Computed values

At the r²SCAN level, an AlTlAs2S5(111) slab [#1] shows a surface energy of 0.2 J/m^2.
Experimentally, TiO2 (brookite, Pbca) has a mean surface energy of 1 J/m² (calorimetry). According to r²SCAN, the (010) surface of TiO2-OI [Pbca] has a surface energy of 0.8 J/m^2.
At the r²SCAN+rVV10 level, an InSiSe3(0001) slab [#162] shows a surface energy of 0.1 J/m^2.
According to GGA-PBEsol, the (10-12) surface of Pd8InB [P3m1] has a surface energy of 1.6 J/m^2.
According to r²SCAN, a ZnIrSr(010) slab [#63] has a surface energy of 0.9 J/m^2.
At the r²SCAN+rVV10 level, a NbRaO3(11-20) slab [#194] shows a surface energy of 1.5 J/m^2.
At the r²SCAN level, the (0001) surface of CaMgAlPN4 [P31] (remark: may be polar) shows a surface energy of 2.1 J/m^2.
According to r²SCAN, a Pd6TaNa(110) slab [#123] has a surface energy of 1.5 J/m^2.